Crystal & Case & Method & Remark & Result \\
\hline
reaction Al(CH3CH(CH2)CH3)2(acac)* → Al(CH3CH(CH2)CH3)2* + acac* on Al-terminated NiAl(100) & acac: acetylacetonate & RPBE//rev-vdW-DF2 & this method puts whole depositions too far uphill & reaction energy at infinite separation of the adsorbed species 0.07 eV \\
decomposition of adsorbed CH3OH to adsorbed CH3 and adsorbed OH on the Ir(100) surface & - & r2SCAN+rVV10//rev-vdW-DF2 & not checked against measurements & reaction energy at infinite separation of the adsorbed species -0.88 eV \\
otherwise H-covered AlN(0001)-2×2 with N adatoms & reaction SiH3* + H* → SiH4(g) (recombinative desorption) at an adatom and the nearest rest atom (N-SiH3 and Al-H), 1.00 nm² cell & HSE06-D3(BJ)//r2SCAN+rVV10 & not checked against measurements & energy change of reaction, final state = separated products 3.60 eV; pre-desorption reaction energy (to adsorbed products) 2.90 eV; E_des of the gaseous product 0.69 eV \\
the reaction cyclo[C(CH3)(O)CHCCHCH]* → cyclo[C(CH3)(O)CHCCCH]* + H* on Rh(100) & - & RPBE//rev-vdW-DF2 & not checked against measurements & reaction energy at infinite separation of the adsorbed species 0.17 eV \\